With DFT (r2SCAN), we obtain for P-4m2 GaAlAs2 doped with 1.4×10²¹ cm⁻³ Zn (12.5% of the Ga sites) (ordered alloy, periodic array of neutral dopants, at the undoped r2SCAN lattice, no spin-orbit coupling) (remark: not checked against measurements) a depth of the Fermi level below the VBM of 0.263 eV and a conduction band edge energy measured from the Fermi level of 1.752 eV.
With DFT (r2SCAN), we obtain for Cu-substituted ZnSe (F-43m, Zn-site dopant fraction 6.25%, dopant concentration 1.4×10²¹ cm⁻³) (periodic array of neutral dopants, at the undoped r2SCAN lattice, no spin-orbit coupling) (remark: not checked against measurements) a depth of the Fermi level below the VBM (pristine host, same hole density, compensating jellium) of 0.223 eV.